compound, space group, method, result
Sc6Pt5Ga, P2/m, r²SCAN, number of 3d electrons per scandium atom in filled states 1.8; Sc 3d-band center vs. EF (occupied states) -2.81 eV; number of 5d electrons per platinum atom in filled states 9.0; Pt 5d-band center vs. EF (occupied states) -3.77 eV; number of 4s electrons per gallium atom in filled states 1.3; Ga 4s-band center vs. EF (occupied states) -6.72 eV
CrFe2Pt, P4/mmm, r²SCAN, bare Drude plasma energy 4.30 eV; minimum unscreened ħω_p over polarizations 4.14 eV; energy of the lowest-lying plasmon 11.01 eV; αs (opaque sample) 39 %; visible light transmission (VLT) through a 10 nm film 10 %; spectral width of the indefinite-permittivity range 0.00 eV